With B2GP-PLYP-D3(BJ)//ωB97X-D3(BJ), we obtain for gaseous GeCl3(NMe2) (name: trichloro(dimethylamino)germane) (remark: not checked against measurements) an IP_vert of 9.19 eV, an adiabatic ionisation energy of 8.48 eV, an adiabatic electron affinity EA_ad of 1.31 eV and a vertical photodetachment energy of the anion of 2.99 eV.

With PBE0-D3(BJ)//ωB97X-D3(BJ), we obtain for the vapor-phase elimination of atomic O from NbOBr3 to give NbBr3 (remark: not checked against measurements) a BDE(0 K) of 7.27 eV.

With r²SCAN+rVV10, we obtain for InMe3 adsorbed on amorphous Al2O3 with 7.2 OH per nm² (not dissociated, surface concentration 0.90E14 cm-2) (remark: one small patch, and a learned potential made the glass; the surface is metastable, as it has a lower form; at best metastable, as a reacted form is lower in r2SCAN+rVV10; a bond of the surface opens) an adsorbate net charge from Bader analysis of -0.04 e and a vacuum level shift upon adsorption of 0.40 eV.

Calculations on CH3Cl adsorbed on Al-terminated γ-TiAl(110) with rev-vdW-DF2 (remark: this method missed its lab check) yield an energy of adsorption (negative = exothermic) of -0.33 eV and a formation energy relative to CH4(g), HCl(g) and H2(g) of 0.51 eV.

With optB88-vdW//rev-vdW-DF2, we obtain for CH2CCHCH_ads on ruthenium (10-15) (remark: the same calculation in rev-vdW-DF2 missed its lab check) a formation energy relative to CH4(g) and H2(g) of 2.94 eV.

Calculations on phosphorus replacing nitrogen (P(N)) in gallium(III) nitride (GaN) (lowest-energy configuration for each charge state) with DD-r²SCAN (remark: not checked against measurements) yield a (0/+) charge transition level above the VBM of 0.41 eV, a pressure dependence of the (+1/0) level above EV, d(ET − EV)/dP of 0 meV/GPa and a d[EC − ε(+1/0)]/dP of 38 meV/GPa.

Calculations on an In atom (bonded to 5 O at 2.07 to 2.38 Å) in a-InGaZnO4 model prepared by cooling at 270 K/ps (pristine structure from quench run 1) with LAK on r²SCAN geometries (remark: such values missed their lab check, which had only other elements; a learned potential made the glass) yield a C_Q (e²qQ/h) of ¹¹⁵In of 203 MHz.

Calculations on t-phase ZrO2 (P42/nmc) with 6.25% In (cation-site basis) and 1.56% compensating O vacancies (O-site basis) (epitaxial constraint: polar phase (111), biaxial strain +2%, orientation of lowest energy for this phase, 1 SQS, Zr30In2O63) with r²SCAN+rVV10 (remark: not checked against measurements; the tetragonal cell is distorted, and is tetragonal only on average) yield a mean optical dielectric constant of 4.98.

Calculations on the reaction MoO2Cl2 → MoO2Cl* + Cl* at a full inhibitor layer of acetylacetone (enol) (bound by Hacac + OH* → C5H7O2* + H2O; 3.3 per nm²), less one molecule per cell, on a-HfO2 with a surface OH coverage of 6.7 per nm² (surface cell area 1.19 nm²) with r²SCAN+rVV10 (remark: not checked against measurements; one patch of a glass that a learned potential made) yield a reaction energy with the products still adsorbed, referenced to the separated reactants of -1.34 eV.

With r²SCAN+rVV10, we obtain for a bilayer of H-WSTe (Te-W-S from the bottom) on MoSe2 sliding from AbA BaB to AbA CbC stacking (sites labeled bottom to top, uppercase for anions and lowercase for cations, strained to the same lattice parameter) (remark: not checked against measurements) an a of 3.326 Å, an in-plane biaxial strain of the MoSe2 layer of 0.72 %, a biaxial strain of the H-WSTe (Te-W-S from the bottom) layer of -0.72 %, a magnitude of the electrostatic potential step across a lone H-WSTe layer on this lattice of 1.475 V, an electrostatic potential step change (top − bottom, in vacuum) of 14.7 mV and a half the magnitude of the change in 2D out-of-plane polarization on switching of 0.065 pC/m.

With r²SCAN ΔSCF on r²SCAN+rVV10 geometries, we obtain for an N atom (in C5H5N; bonded to 2 C, and to Si of the surface) of reacted pyridine (inserted into a surface Si-Si bond) on F-covered Si(100)-p(2×1) with all dimers doubly occupied (one F per dimer Si) (coverage 0.85 × 10¹⁴ cm⁻²) (remark: other products may be lower) an EB(N 1s) (adsorbate-free surface E_vac = 0, calibrated to one experimental line) of 404.72 eV.

With r2SCAN, we obtain for hexagonal palladium silicide (r2SCAN lattice parameters and atomic positions) a (ρ₀λ)_a, constant mean free path of 21.9 ×10⁻¹⁶ Ω m², a c-axis ρ₀λ figure of merit in the constant-mean-free-path approximation of 14.3 ×10⁻¹⁶ Ω m² and a ρλ product (constant mean free path, from the direction-averaged conductivity) of 18.6 ×10⁻¹⁶ Ω m².

Calculations on H trapped at a vacancy of B in titanium diboride (TiB2) (P6/mmm) with PBEsol on rescaled r²SCAN geometries (remark: not checked against measurements) yield a common logarithm of the vacancy content per matrix atom that puts half of the H in H–vacancy complexes at 100 °C of -24.0, a common logarithm of the vacancy content per matrix atom that puts half of the H in H–vacancy complexes at 400 °C of -13.7 and a common logarithm of the vacancy content per matrix atom that puts half of the H in H–vacancy complexes at 800 °C of -8.9.

Calculations on the reaction P=O + H2O → P(OH)-OH of one molecule with one P=O bond in borophosphosilicate glass with three B and two P to 14 Si (modelled as Si28B6P4O75) (mean over 3 typical bonds) with PBE0-D3(BJ) on r²SCAN+rVV10 geometries (remark: the same calculation in r2SCAN+rVV10 missed its lab check on reaction energies; the glass is a bond-switching model) yield an energy change on reaction, starting from the free gas and the gas-free glass (negative when favoured) of 0.02 eV.

With ωB97M-V//ωB97X-D3(BJ), we obtain for the gas-phase dissociation SiF4(PMe3)⁺ (in loosely held pieces) → SiF3(PMe3) + F⁺ (remark: not checked against measurements) a fragmentation energy at 0 K of 16.17 eV.

With HSE06, we obtain for Be on Si's site in α-quartz SiO2 (P3221) (charge -1, spin 1/2, about C1 symmetry, nucleus: Si with 4 O at 1.61 to 1.62 Å, 1.61 Å from the atom with the most spin) an atomic spin population (Voronoi partitioning) of 0.002 electrons, a net s-electron spin within the atom's projector augmented-wave sphere of -0.002 electrons, a net p-electron spin within the atom's projector augmented-wave sphere of -0.003 electrons and a Nd↑ − Nd↓ in the atom's PAW sphere of 0.005 electrons.